1. B1 Eu1 O3 in No. 14: DFT-HSE06 calculated band gap 3.20 eV
2. T′-La2PdO4: DFT-HSE06 calculated band gap 0.57 eV